LAK on r²SCAN geometries predicts that an In atom (bonded to 5 O; 2.46 Å from the defect) at an O vacancy holding one H (charge -1; as H on metal; the missing O was bonded to 1 In and 2 Ga; nearest metals Ga at 1.6 Å, In at 1.6 Å, Ga at 2.2 Å, In at 3.1 Å and Ga at 3.6 Å) in InGaZnO$_4$ (amorphous, quench rate = 3 K/ps) (remark: such values missed their lab check, which had only other elements; a learned potential made the glass; metals trap two of the electrons, and in HSE06 such forms are almost never as stable as charge +1; the sign means little, as η is near 1) has a quadrupole coupling C_Q of ¹¹⁵In of -191 MHz.